| crystal | symmetry | theory | remark | mixing energy relative to MgZn2O3 and MgCd2O3 in the Cm structure [meV/atom] |
|---|---|---|---|---|
| MgZnCdO3 | Cm | PBE | doubtful: it includes the strain energy of another functional's geometry | 2.362 |